cubic Ti3Pd (No. 223) was studied in HSE06 (remark: without LO-TO splitting), where its highest zone-center phonon equals 285 cm⁻¹. monoclinic Rb2SBr4I2 (No. 12) was studied in BEEF-vdW, where its theoretical band gap equals 0.92 eV.